Computed values

| Formula | Case | Theory | Magnesium-25 quadrupole coupling constant eQV_zz/h [MHz] | Atomic spin population (Voronoi partitioning) [electrons] |
|---|---|---|---|---|
| magnesium oxide | pair made of an O vacancy and a N atom occupying an O lattice site (V$_\text{O}$–N$_\text{O}$), charge +2, spin 1/2, about C2 symmetry, nucleus: Mg with 4 O at 1.96 to 2.09 Å and 1 N at 2.07 Å, 2.07 Å from the atom with the most spin, mean of 2 alike | DD-PBE0 on HSE06 geometries | -9.45 | -0.008 |